Crystal, Space group, System, Theory, Remark, Result
Ag at the symmetric tilt GB in hcp Ru with boundary plane (112̄1) and tilt axis [11̄00], -, "replacing Ru, 4.77 solute atoms per nm²", r2SCAN + Landauer transport, this method missed its lab check on pure metals' clean boundaries; may not be converged, "solute contribution to the specific grain boundary resistance 0.307 fΩ m²; resistance-area product 0.703 fΩ m²; ⟨R⟩, average electron reflection probability 52.5 %; specific Landauer conductance (per unit area) 0.7469 ×10¹⁵ S/m²"
one F guest atom on free-standing monolayer 1H-MoS₂ with a top-and-bottom pair of V_S (closest possible), -, -, transition-state theory on rev-vdW-DF2 on r2SCAN+rVV10 geometries, "not checked against measurements; bonds of the sheet break open; only between two bound sites, not for getting free; leaving the opening costs more; rough, by a factor of ten or more; no tunnelling", log10 of the rate constant in s⁻¹ for crossing the barrier through the sheet from the landing site at 25 °C -27.7; log10 of the rate constant in s⁻¹ for crossing the barrier through the sheet from the landing site at 400 °C -5.1
low-density amorphous InGaZnO₄ (4.75 g/cm³), -, "O atom (of a hydroxyl; neighbours Ga at 2.05 Å (which has 5 O), Zn at 2.15 Å (4 O), In at 2.33 Å (5 O); H at 0.972 Å; 0.97 Å from the defect) at interstitial H (charge +1; as a hydroxyl; nearest metals Ga at 2.4 Å, Zn at 2.6 Å, In at 2.7 Å, Ga at 3.2 Å and Zn at 3.3 Å)", r2SCAN ΔSCF, "a learned potential made the glass; includes a lasting rearrangement of the glass; without the cell's charged background, about 0.2 eV higher per unit of positive charge", O 1s core-level binding energy shift relative to the O average in the defect-free film 1.50 eV
amorphous InGaZnO_x (In/Ga/Zn molar ratio 5/1/6), -, "Zn atom (neighbours O at 1.93, 1.93 and 1.95 Å; H at 1.68 Å; nearest metal In at 3.15 Å; 1.68 Å from the defect) at interstitial H (charge -1; as H on metal; nearest metals Zn at 1.7 Å, In at 1.9 Å, Zn at 2.2 Å, Zn at 3.3 Å and In at 3.5 Å)", LAK on r2SCAN geometries, "such values missed their lab check; a learned potential made the glass; usually not the lowest form at this charge; the sign means little, as η is near 1", ⁶⁷Zn C_Q -13.0 MHz; asymmetry parameter of the nuclear quadrupole interaction 0.95
a-GaZnO (Ga:Zn = 5:1), -, "O atom (bonded to 3 Ga; 3.74 Å from the defect) at interstitial H (charge +1; as a hydroxyl; nearest metals Ga at 2.3 Å, Ga at 2.3 Å, Ga at 2.5 Å, Ga at 3.3 Å and Ga at 3.3 Å)", LAK on r2SCAN geometries, such values missed their lab check; a learned potential made the glass, ¹⁷O QCC (C_Q) 4.89 MHz
amorphous InGaZnO_x (In/Ga/Zn molar ratio 1/2/1), -, "O atom (bonded to 1 In and 2 Ga; 3.32 Å from the defect) at interstitial H (charge -1; as a hydroxyl; nearest metals In at 2.6 Å, In at 2.6 Å, Ga at 2.7 Å, Ga at 2.8 Å and Ga at 3.0 Å)", r2SCAN meta-GGA, "not checked against measurements; a learned potential made the glass; metals trap two of the electrons, and in HSE06 such forms are almost never as stable as charge +1; includes a lasting rearrangement of the glass; without the cell's charged background, about 0.2 eV higher per unit of positive charge; with the core hole its sign may differ", "initial-state chemical shift of the O 1s binding energy from its mean in the defect-free film -0.28 eV; O 1s binding energy shift in the initial-state approximation, relative to the same atom without the defect -0.12 eV"
pristine p(2×2)-reconstructed Ge(100) with buckled dimers, -, "Al atom (bonded to O and 2 C, and to Ge of the surface) of intact adsorbed AlMe2(OiPr), 0.78 nm⁻² coverage", r2SCAN on r2SCAN+rVV10 geometries, -, "ground-state q_Bader(Al) 2.26 e; Bader charge of Al with the core hole (hole charge included) 2.02 e; ΔN_Bader of the adsorbate (core-hole state minus ground state, overestimates charge transfer) 0.69"
Ca-doped antipolar orthorhombic Pbca Hf₀.₅Zr₀.₅O₂ with 6.25% Ca on the cation sites and 3.12% charge-compensating O vacancies on the O sites, -, "lattice-matched to the polar phase's (111) plane under +2% biaxial strain, own minimum-energy orientation, cation disorder from a single Hf₁₅Zr₁₅Ca₂O₆₂ SQS", DFT-LDA, not checked against measurements, relative energy (polar Pca2_1 film = 0) -7.9 meV per formula unit
monoclinic Ga₂O₃, -, "Cd-on-Ga substitution (CdGa), charge +1, spin 1, on the Ga site with 6 O at a mean 2.00 Å, about Cs symmetry, nucleus: Ga with 4 O at 1.82 to 1.88 Å, 1.88 Å from the atom with the most spin, mean of 2 alike", HSE06 hybrid DFT, the isotropic part lacks core polarization, isotropic hf interaction constant a of ⁶⁹Ga -30.0 MHz; ⁶⁹Ga anisotropic hyperfine parameter b (A∥ = a + 2b) 0.73 MHz
Hf1 N1, Fm3̄m, "Ru randomly substituted for Hf, 12.0 defects per 100 lattice sites, i.e. 24% of the Hf sublattice, static lattice, directionally averaged", r2SCAN + Kubo-Greenwood on PBEsol geometries, "the true value may be far higher, owing to localization; not fully relaxed", residual electrical resistivity 537 μΩ cm; residual electrical resistivity normalized by defect concentration 45 μΩ cm per % of sites
an O vacancy near the interface of amorphous Al2O3 on monolayer WSe2, -, "1.7 Å into the amorphous Al2O3 from interface 1, at a site bonded to 3 Al", HSE06+D3(BJ), one site in one model; not converged with the cell's size; a lower structure may be missing; this method missed its lab check; includes rebonding, ΔQ (+2/0) 13.1 amu^½ Å
rutile SnO₂, -, "vanadium-on-Sn substitution, M_tot = 1 μ_B at q = +2, M_tot = 0 μ_B at q = +1", DD-r2SCAN, "from an extrapolated curve; such barriers missed their lab check, and real ones can be far lower", "Marcus electron-capture barrier, q = +2 0.56 eV; classical hole capture barrier at charge +1 from the configuration coordinate diagram 0.06 eV; Marcus barrier for hole capture in charge state +1 0.05 eV"